Computed values

Q: What does DFT-PBEsol give for IrCo3 (Pmm2, #25) ((001) biaxial strain, ε∥ = +3%, ε⊥ = 0)?
A: The density of states within about 0.2 eV of the Fermi level is 1.132 states/eV per atom, the spin polarisation near the Fermi level is -32.36 % and the largest spin moment on one atom is 1.895 μB.